We ran PBEsol on Ni substituting for Cu in RuCo5Cu2 (space group P-6m2) (12.5% Ni) and found that its DOS within ~0.4 eV of EF is 1.027 states/eV per atom, its spin polarisation near the Fermi level is -33.57 %, its total magnetic moment per cell is 31.78 μB and its largest on-site spin moment is 1.631 μB.

We ran HSE06 on a neutral V_O center in Zr6NO (space group R-3) (32-atom cell) and found that its DOS within ~0.4 eV of EF is 0.473 states/eV per atom.

We ran optB88-vdW on a neutral V_Al center (site 5 of 6) in Ir3RhAl6 (space group P3m1) (30-atom cell) and found that its DOS within ~0.4 eV of EF is 0.483 states/eV per atom.

When a Sc_Ta center in TaW2Mo (space group P4/mmm) (1 in 8) is calculated with r²SCAN, the DOS within ~0.4 eV of EF is 0.442 states/eV per atom.

When U3Ru2NiAl3 (space group P31m) is calculated with PBEsol, the DOS within ~0.4 eV of EF is 1.779 states/eV per atom, the spin polarisation near the Fermi level is 47.65 % and the largest on-site spin moment is 1.309 μB.

When YGaAl2 (space group P4/mmm) is calculated with BEEF-vdW, the DOS within ~0.4 eV of EF is 0.343 states/eV per atom.

We ran PBEsol on a neutral Pt-on-Pd antisite (site 7 of 7) in PtPd14Bi (space group Amm2) (32-atom cell) and found that its DOS within ~0.4 eV of EF is 1.480 states/eV per atom.

We ran r²SCAN on a neutral Ag vacancy (site 5 of 6) in Ag9In4 (space group P-43m) (52-atom cell) and found that its DOS within ~0.4 eV of EF is 0.225 states/eV per atom.

When Au substituting for Ag (next to 3 In and 6 Sr) in SrAgIn (space group P31m) (1 in 9) is calculated with HSE12s, the DOS within ~0.4 eV of EF is 0.516 states/eV per atom.

When Zr5NbFe3Zn3 (space group Cmm2) is calculated with PBEsol, the DOS within ~0.4 eV of EF is 0.733 states/eV per atom, the spin polarisation near the Fermi level is 19.38 % and the largest on-site spin moment is 1.030 μB.

We ran HSE06 on Ge substituting for Al (7-fold site) in Mg3Ag2Al7 (space group R-3m) (1 in 28) (remark: doubtful) and found that its DOS within ~0.4 eV of EF is 0.279 states/eV per atom.

We ran r²SCAN on As substituting for Ge (site 2 of 3) in Ca2ZrPt3Ge4 (space group P-4m2) (12.5% As) and found that its DOS within ~0.4 eV of EF is 0.402 states/eV per atom.

When a Fe_Ru center in Ru2Co3Cu5 (space group P-6m2) (16.7% Fe) is calculated with r2SCAN+rVV10, the DOS within ~0.4 eV of EF is 0.688 states/eV per atom, the spin polarisation near the Fermi level is -16.63 %, the total magnetic moment per cell is 17.77 μB and the largest on-site spin moment is 2.843 μB.

We ran PBEsol on a neutral Ir vacancy (site 1 of 4) in V2FeIr9 (space group P4/mmm) (48-atom cell) (remark: not the ground state) and found that its DOS within ~0.4 eV of EF is 0.804 states/eV per atom, its spin polarisation near the Fermi level is 4.56 %, its total magnetic moment per cell is 12.94 μB and its largest on-site spin moment is 2.794 μB.

When a neutral V_Cu center in Pd3CuZn2 (space group P4/mmm) (24-atom cell) is calculated with r²SCAN, the DOS within ~0.4 eV of EF is 0.272 states/eV per atom.

When Sr2Rh3Pt (space group R-3m) is calculated with vdW-DF-cx, the DOS within ~0.4 eV of EF is 0.960 states/eV per atom.